Simulation summary

Q: What does HISS give for the (1 0 0) facet of orthorhombic Rh3W (space group Pmmn, no. 59) (d_slab = 4.3 Å)?
A: The calculated bandgap is 0.0 eV.

Task: estimate the DFT-HSE06 result for tetragonal CrW (space group P4/nmm, no. 129).
Answer: calculated bandgap 0.0 eV